Within ωB97X-D3(BJ), RhH(CO)4 + Si2H6 → Rh(SiH3)(CO)4 + SiH4 (silylation, gas phase) is found to have an interatomic distance R(Rh-Si) of the newly created bond in the first product of 2.40 Å, a Mayer's bond order for the new rhodium-silicon bond in the first-listed product of 0.79, a partial atomic charge (Hirshfeld) on Rh in product 1 of 0.15 e, a length of the newly formed Si–H bond in the second product of 1.48 Å, a Si–H Mayer bond order in the second product (new bond) of 0.96 and a Si Hirshfeld charge (product 2) of 0.29 e.
gaseous Rh(SiH3)(CO)4 (name: tetracarbonyl(silyl)rhodium) was studied in ωB97X-D3(BJ), where its Rh–Si interatomic distance equals 2.399 Å, its minimum center–ligand bond length r(Rh–C) equals 1.951 Å, its longest Rh–C distance from the central atom to a ligand equals 1.982 Å, its min ∠C-Rh-C equals 97 degrees, its θ_max(C–Rh–C) equals 119 degrees and its narrowest C–Rh–Si angle equals 83 degrees.
Within ωB97X-D3(BJ), RhCl(PF3)2 + SiH4 → Rh(SiH3)(PF3)2 + HCl (silylation, gas phase) is found to have an interatomic distance R(Rh-Si) of the newly created bond in the first product of 2.27 Å, a Mayer's bond order for the new rhodium-silicon bond in the first-listed product of 1.05, a partial atomic charge (Hirshfeld) on Rh in product 1 of 0.04 e, a length of the newly formed H–Cl bond in the second product of 1.28 Å and a H–Cl Mayer bond order in the second product (new bond) of 0.99.
the gas-phase silylation Rh(C2H4)2(acac) + SiH4 → Rh(C2H4)2(SiH3) + Hacac (Hacac: acetylacetone (enol), acac: acetylacetonate) was studied in ωB97X-D3(BJ), where its interatomic distance R(Rh-Si) of the newly created bond in the first product equals 2.22 Å, its Mayer's bond order for the new rhodium-silicon bond in the first-listed product equals 1.11, its partial atomic charge (Hirshfeld) on Rh in product 1 equals 0.26 e, its length of the newly formed H–O bond in the second product equals 1.01 Å and its H–O Mayer bond order in the second product (new bond) equals 0.86.
Within ωB97X-D3(BJ), the gas-phase silylation RhCl3 + SiH4 → Rh(SiH3)Cl2 + HCl is found to have an interatomic distance R(Rh-Si) of the newly created bond in the first product of 2.35 Å, a Mayer's bond order for the new rhodium-silicon bond in the first-listed product of 0.92, a partial atomic charge (Hirshfeld) on Rh in product 1 of 0.36 e, a length of the newly formed H–Cl bond in the second product of 1.28 Å and a H–Cl Mayer bond order in the second product (new bond) of 0.99.
Within ωB97X-D3(BJ), Rh(CH2CHCH2)3 + SiHCl3 → Rh(CH2CHCH2)2(SiCl3) + CH3CHCH2 (silylation, gas phase) is found to have an interatomic distance R(Rh-Si) of the newly created bond in the first product of 2.24 Å, a Mayer's bond order for the new rhodium-silicon bond in the first-listed product of 0.95, a partial atomic charge (Hirshfeld) on Rh in product 1 of 0.23 e, a length of the newly formed H–C bond in the second product of 1.10 Å and a H–C Mayer bond order in the second product (new bond) of 0.96.
Within ωB97X-D3(BJ), RhCl(PF3)2 + Si2H6 → Rh(SiH3)(PF3)2 + SiH3Cl (silylation, gas phase) is found to have an interatomic distance R(Rh-Si) of the newly created bond in the first product of 2.27 Å, a Mayer's bond order for the new rhodium-silicon bond in the first-listed product of 1.05, a partial atomic charge (Hirshfeld) on Rh in product 1 of 0.04 e, a length of the newly formed Si–Cl bond in the second product of 2.05 Å, a Si–Cl Mayer bond order in the second product (new bond) of 1.13 and a Si Hirshfeld charge (product 2) of 0.34 e.
Within ωB97X-D3(BJ), Rh(CH2CHCH2)(CO)2 + SiH4 → Rh(SiH3)(CO)2 + CH3CHCH2 (silylation, gas phase) is found to have an interatomic distance R(Rh-Si) of the newly created bond in the first product of 2.29 Å, a Mayer's bond order for the new rhodium-silicon bond in the first-listed product of 1.06, a partial atomic charge (Hirshfeld) on Rh in product 1 of 0.07 e, a length of the newly formed H–C bond in the second product of 1.10 Å and a H–C Mayer bond order in the second product (new bond) of 0.96.
Within ωB97X-D3(BJ), gaseous Rh(SiH3)(CO)3⁺ (doublet, cation of: tricarbonyl(silyl)rhodium) is found to have a Rh–Si interatomic distance of 2.364 Å, a minimum center–ligand bond length r(Rh–C) of 1.990 Å, a longest Rh–C distance from the central atom to a ligand of 2.031 Å, a min ∠C-Rh-C of 96 degrees, a θ_max(C–Rh–C) of 165 degrees and a narrowest C–Rh–Si angle of 85 degrees.